## layered hexagonal (held flat) Al0.75Sc0.25N with compensating vacancies on 2.08% of the cation sites and compensating vacancies on 2.08% of the N sites, stress-free, one quasi-random Al35Sc12N47 cell
DFT (r2SCAN) results
remark: not checked against measurements
total energy difference with respect to the wurtzite phase: 93.0 meV per formula unit

## gallium zinc oxide (amorphous, 5 Ga per 1 Zn), O atom (bonded to 2 Ga and 1 Zn at 1.79 to 1.97 Å) (the higher in coupling of 2 such), pristine, quenched model 3
HSE06 on r²SCAN geometries results
remark: such values missed their lab check; a learned potential made the glass
¹⁷O QCC (C_Q): 5.74 MHz

## gaseous PCl5, name: phosphorus pentachloride
binary-encounter-Bethe (BEB) theory on Hartree-Fock orbitals with an ωB97M-V threshold results
remark: this method missed its lab check
maximum total EI cross section: 17.7 Å²

## Si–N bond cleavage by aqueous HF$_{2}$⁻ in the silicon nitride cluster model SiF$_{3}$-N(SiH$_{3}$)$_{2}$, A-type (associative) path, +1 explicit H2O, 1 M etchant
ωB97M-V/C-PCM//B3LYP-D4 results
remark: this method missed its lab check; no saddle was found, so a constrained structure stands in for it; in ωB97M-V/SMD it lies below a neighboring minimum, so is no barrier from that side; with so few waters the separated reactants lie too high, so the etchant seems too reactive
ΔG of TS1 for Si-F bond formation at 25 °C with respect to the separate reactants: 35.4 kJ/mol

## amorphous phase of In-Ga-Zn-O with 3:1:1 cation stoichiometry, O atom (bonded to 1 In and 2 Zn at 1.84 to 2.09 Å), pristine, quenched model 5
DFT (r2SCAN) results
remark: such values missed their lab check; a learned potential made the glass
¹⁷O QCC (C_Q): 4.20 MHz
quadrupole asymmetry parameter η: 0.42

## borosilicate glass with four B to 15 Si (modelled as Si30B8O72), reaction Si-O + NH3 → Si-NH2 + H-O of one molecule with one Si-O bond, at one 1.61 Å bond picked as typical, with the attacked Si bonded to 4 O, and the leaving O to 2 Si at an angle of 148° to the bond
r²SCAN+rVV10 results
remark: this method missed its lab check on reaction energies; the glass is a bond-switching model
Gibbs free energy of reaction at 25 °C with each gas at 1 bar: 1.60 eV
Gibbs free energy of reaction at 400 °C with each gas at 1 bar: 2.24 eV
Gibbs free energy of reaction at 900 °C with each gas at 1 bar: 3.03 eV

## diffusion of the Si vacancy along the coincidence interface of tetragonal MoSi2(110) with N-terminated TiN(111), matched at 4:9 surface cells, rotated by 0.1°, TiN strained by 0.9% and 0.6%
DFT-PBEsol results
remark: the same calculation in r2SCAN missed its lab check; an idealized interface
migration barrier in the easiest direction minus the bulk's, plus the segregation energy: -0.54 eV

## Ga$_{2}$O$_{3}$ with an amorphous structure, Ga atom (neighbours O at 1.88, 1.93, 1.97, 2.02 and 2.24 Å; nearest metal Ga at 2.70 Å; 3.68 Å from the defect) at an O vacancy (charge +2; the missing O was bonded to 3 Ga; nearest metals Ga at 1.7 Å, Ga at 2.0 Å, Ga at 2.8 Å, Ga at 3.3 Å and Ga at 3.3 Å)
DFT (r2SCAN) results
remark: not checked against measurements; a learned potential made the glass; includes a lasting rearrangement of the glass; without the cell's charged background, about 0.2 eV higher per unit of positive charge; with the core hole its sign may differ
initial-state Ga 1s core-level binding energy shift relative to the Ga average in the defect-free film: 0.79 eV
initial-state contribution to the Ga 1s binding energy shift, referenced to the same atom with no defect present: 0.68 eV

## freestanding monolayer h-BN, recoil ejection of N from the surface, 20.66 eV primary knock-on atom N in the topmost position, 3 N–B bonds to the slab, directed along the normal toward vacuum, 4.06 nm² cell, 0 K, one simulation
r²SCAN molecular dynamics results
restoring force on N at 3.23 fs: 5.54 eV/Å
restoring force on N at 6.7 fs: 9.83 eV/Å
restoring force on N at 10.05 fs: 9.64 eV/Å
restoring force on N at 15.08 fs: 6.75 eV/Å
restoring force on N at 21.88 fs: 4.78 eV/Å
restoring force on N at 29.51 fs: 1.20 eV/Å

## Si-N cleavage reaction in the SiN_x wet etch by aqueous H$_{3}$PO$_{4}$ (model cluster SiF$_{3}$-N(SiH$_{3}$)$_{2}$), microsolvated by 6 extra waters, 1 mol/L etchant, associative route
LC-ωPBE-D3(BJ)/SMD//B3LYP-D4 results
remark: this method missed its lab check; the change with temperature is unreliable; ωB97M-V's Si-N barriers are far below those from measured etch rates
log10 of the reaction rate per bond in 1/s from the Eyring equation at 80 °C with 1 M etchant: 6.5
log10 of the reaction rate per bond in 1/s from the Eyring equation at 160 °C with 1 M etchant: 5.6

## amorphous phase of In-Ga-Zn-O with 2:3:1 cation stoichiometry, O atom (neighbours Ga at 1.93 Å (which has 5 O), In at 2.05 Å (5 O), In at 2.15 Å (5 O); 2.51 Å from the defect) at an O vacancy with one H 2.5 Å away (charge -1; as H on metal; the missing O was bonded to 2 In, 1 Ga and 1 Zn; the metals nearest to the vacant site are In at 1.6 Å, Ga at 1.7 Å, Zn at 2.3 Å, In at 2.6 Å and In at 3.5 Å)
LAK on r²SCAN geometries results
remark: such values missed their lab check; a learned potential made the glass; metals trap two of the electrons, and in HSE06 such forms are almost never as stable as charge +1
¹⁷O QCC (C_Q): 5.14 MHz
quadrupole asymmetry parameter η: 0.21

## first-order saddle point on the gas-phase protolysis pathway from ReF$_{6}$ + CH$_{3}$OH to Re(CH$_{3}$O)F$_{5}$ + HF, reaction path with 2S+1 = 2
ωB97X-D3(BJ) results
absolute frequency of the imaginary mode: 404 1/cm
sum of Hirshfeld charges on the atoms of the first reactant: -0.15 e
net spin population (α − β) on the first reactant moiety: 0.98

## pristine RuAl(110), ordered monolayer of the alkyne C6H10 (R-C≡CH → RCC* + ½ H2, R = butyl)
BEEF-vdW on rev-vdW-DF2 geometries results
remark: this kind of calculation missed its lab check; r2SCAN+rVV10's magnetism here may be an artefact
most favourable monolayer density in terms of energy per molecule (of 3.19, 3.99 and 5.32): 3.99 molecules/nm²

## clean InAs(110), band of the As-Si stretch of Si bonded to As and three C (one mode per cell) at the reacting site after the step SiMe3(NMe2) → SiMe3* + NMe2*, lateral cell size 1.6 nm²
r²SCAN+rVV10 results
remark: the product may have lower forms
harmonic frequency: 342 1/cm
ω$_{harm}$ (D in place of H): 322 1/cm

## adsorbate-free In$_{2}$O$_{3}$(111) in the bixbyite structure, surface O atom (bonded to 2 In, and to N of the adsorbate; 0.1 Å below the adsorbate-free surface's top heavy atom) beside reacted NF3 (split into NO (with O from the slab, on O) and 3 × F (on In)), adsorbed at an areal density of 0.56/nm²
r²SCAN on r²SCAN+rVV10 geometries results
remark: other products may be lower
Bader atomic charge q(O) in the electronic ground state: -0.83 e

## Si0.5Ge0.5(100)-(2×1), with one Cl on each dimer atom, Al atom (in CH3AlCl; bonded to C and Cl, and to 2 Cl of the surface) of reacted AlMe2Cl (split into CH3AlCl2 (with Cl from the slab, on Cl) and CH3 (on Si)), coverage 0.82 per nm²
r²SCAN ΔSCF on r²SCAN+rVV10 geometries results
remark: not checked against measurements; one random arrangement of the alloy; other products may be lower
chemical shift of the aluminum 2p3/2 binding energy relative to aluminum bound to 2 C and Cl in vapour-phase dimethylaluminium chloride: -0.71 eV
initial-state part of the Al 2p3/2 binding-energy shift relative to Al bonded to 2 C and Cl in gas-phase AlMe2Cl: 0.98 eV
ΔE$_{FS}$ for Al 2p3/2 relative to Al bonded to 2 C and Cl in gaseous AlMe2Cl: -1.69 eV